Zr<sub>4</sub>In (Imma)
functional: DFT-r2SCAN
free-carrier plasma frequency: 2.29 eV
v<sub>F</sub>,rms: 1.96 ×10⁵ m/s
ρ<sub>0λ</sub> product: 20.5 ×10⁻¹⁶ Ω m²
lowest free-carrier plasma energy: 1.81 eV
max. plasma freq.: 2.51 eV
product of resistivity and electron mean free path along the most favourable axis: 17.6 ×10⁻¹⁶ Ω m²

V<sub>3</sub>PdAu (I4mm)
functional: DFT-r2SCAN
free-carrier plasma frequency: 3.22 eV
v<sub>F</sub>,rms: 2.77 ×10⁵ m/s
ρ<sub>0λ</sub> product: 14.3 ×10⁻¹⁶ Ω m²
lowest free-carrier plasma energy: 2.26 eV
max. plasma freq.: 3.61 eV
product of resistivity and electron mean free path along the most favourable axis: 11.5 ×10⁻¹⁶ Ω m²

Cs<sub>2</sub>PaO<sub>4</sub> (I4/mmm)
functional: DFT-r2SCAN
free-carrier plasma frequency: 1.10 eV
v<sub>F</sub>,rms: 2.08 ×10⁵ m/s
ρ<sub>0λ</sub> product: 91.0 ×10⁻¹⁶ Ω m²
lowest free-carrier plasma energy: 0.06 eV
max. plasma freq.: 1.35 eV
product of resistivity and electron mean free path along the most favourable axis: 60.7 ×10⁻¹⁶ Ω m²

SrAuAl3 (I4mm)
functional: DFT-r2SCAN
free-carrier plasma frequency: 5.47 eV
v<sub>F</sub>,rms: 8.37 ×10⁵ m/s
ρ<sub>0λ</sub> product: 14.0 ×10⁻¹⁶ Ω m²
lowest free-carrier plasma energy: 5.36 eV
max. plasma freq.: 5.52 eV
product of resistivity and electron mean free path along the most favourable axis: 13.1 ×10⁻¹⁶ Ω m²